DFT results

When the reaction 2 Ni(acac)2(g) + 1/2 Si2Cl6(g) + 7/2 H2(g) → Ni2Si(s) + 4 CH3C(O)CHCCH2(g) + 3 HCl(g) + 4 H2O(g) (acac: acetylacetonate) is calculated with ωB97M-V with measured sublimation enthalpies and rev-vdW-DF2's formation energy of the solid (remark: this method missed its lab check), the change in enthalpy on reaction, ΔH, at 298 K is 6.36 eV. When the etch step (*N)SnF3 + H2O(g) → *NH + SnF3(OH)(g) (H2O breaking the last Sn-N back bond; once the site has reacted with 2 HF; Sn in place of the reacting Si atom; the site also has a dative bond to *NH; the site also has a dative bond to *NH2) on β-Si3N4(0001) (NH2: 6.0 nm⁻², NH: 6.0 nm⁻²) (lateral cell size: 1.50 nm²) is calculated with r²SCAN+rVV10 (remark: not checked against measurements), the E_ads of the reactant (negative if bound) is -0.57 eV, the ΔE (separated reactants → separated products) is 1.64 eV, the ΔE on going from isolated reactants to isolated products at the preferred site among those tested is 1.51 eV, the reaction energy ΔEr (free reactants to adsorbed products, desorption excluded) is -0.97 eV and the energy required to desorb the volatile reaction product is 2.61 eV. When the band of the O-H stretch of hydrogen-bonded OH bonded to Si (the lower in wavenumber of 2 such; one mode per cell) at the reacting site after the step O-H* + SiMe2(NMe2)2 → O-SiMe2(NMe2)* + HNMe2 on α-cristobalite SiO2(101) surface with 4.9 single silanol groups per nm² (slab model with a cell area of 1.6 nm²) is calculated with r²SCAN+rVV10 (remark: the product may have lower forms), the mean bond length ⟨r⟩ of the stretching bonds is 1.033 Å, the longitudinal Cartesian force constant between the bonded atoms is 22.5 eV/Å² and the H-bond length d(H···N) is 1.59 Å. We ran rev-vdW-DF2 on r²SCAN+rVV10 geometries on the reaction Si-C + NH3 → Si-NH2 + H-C of one molecule with one Si-C bond in H-containing amorphous SiBCN (8 at.% H, simulated as Si28B24N54C8H10) (lowest identified by screening such bonds) (remark: barely checked against measurements; the glass is a bond-switching model; this glass's gap and easiest reactions may be those of defects; probably about 0.2 eV too low, to judge by coupled cluster on molecules; the attacked bond doesn't fully break) and found that its transition-state energy relative to the gas-phase molecule and pristine glass is -0.31 eV. When technetium incorporated on the gallium sublattice in InGaZnO4 [P2/m] (Ga and Zn ordered in rows, charge +3, spin 1/2, about Cs symmetry, nucleus: In with 6 O at 2.11 to 2.37 Å, 3.7 Å from the atom with the most spin, mean of 2 alike) is calculated with PBEsol on HSE06 geometries (remark: the isotropic part lacks core polarization), the isotropic hyperfine coupling constant a_iso for ¹¹⁵In is 17.4 MHz and the ¹¹⁵In dipolar hyperfine coupling T (A∥ = A_iso + 2T) is 1.41 MHz. When interstitial Cl in amorphous Ga-Zn oxide (Ga:Zn = 1:5) (at a site where it rests at charge -1 as a chloride ion, with Cl bonded to Zn at 2.37 Å, Zn at 2.41 Å, Zn at 2.81 Å, Fermi level at the conduction band minimum, against ½Cl2) is calculated with DFT-HSE06 (remark: a learned potential made the glass; not checked against measurements; one site in one model), the E^f (q = -1) is -1.21 eV. When La on Hf's site in a stack of monoclinic HfO2(010) between TiN(001) electrodes with 3.7 more O per nm² (N = 9.4×10¹³ cm⁻², m-HfO2 site coordinated to 7 O, 10.8 Å from the electrode's outermost plane at interface 2) is calculated with DFT-HSE06 (remark: one site in one model), the charge state at the electrode Fermi level is -1 e, the Bader charge transfer from defect to electrode, in electrons gained by the electrode is -0.41, the shortest bond length of the La atom, to O is 2.24 Å and the Bader charge on La is 2.18 e. When InP [F-43m] (under (111)[-1-12] shear, all other stress components relaxed) is calculated with DFT-r2SCAN, the deformation energy (21% strain in shear) is 111.4 meV per atom, the deformation energy (24.5% strain in shear) is 153.3 meV per atom and the deformation energy (28% strain in shear) is 200.4 meV per atom.